Simulation summary

Within r2SCAN, As₂FeMo (space group Pmc2₁, #26) is found to have a saturation magnetisation μ_0M_s of 0.44 T and a spin polarization at the Fermi level of -12 %.